low-density a-InGaZnO4 (ρ = 5.53 g/cm³), O atom (bonded to 1 In and 3 Zn; 2.73 Å from the defect) at an O vacancy holding one H (charge +1; as H on metal; the missing O was bonded to 1 In, 1 Ga and 1 Zn; nearest metals Zn at 1.9 Å, In at 2.1 Å, Ga at 2.7 Å, Zn at 3.4 Å and Zn at 3.4 Å) by DFT (r2SCAN) (remark: such values missed their lab check; a learned potential made the glass; includes a lasting rearrangement of the glass) -> quadrupole coupling C_Q of ¹⁷O -1.73 MHz, field-gradient asymmetry η 0.89